First-principles data

- BaMo$_2$O$_5$(SeO$_3$)$_2$ (Cmc2$_1$, No. 36): an optimally tuned hybrid (PBE-based, with a spin-orbit correction) calculated optimally tuned hybrid-functional separation between the lowest direct gap and the fundamental gap 0.04 eV
- arsenic(III) iodide (Pnma, No. 62): r²SCAN+rVV10 net magnetization 0.0 μB/atom
- ferrosoferric oxide (Imma, No. 74): PBE+U ρ$_{calc}$ 4.96 g/cc [lab value: Fe3O4 (Fd-3m): density = 5.2 g/cm³ (293 K)]
- Pb$_3$Tc$_4$O$_{12}$ (P4/mmm, No. 123): r2SCAN formation energy -1.5 eV/atom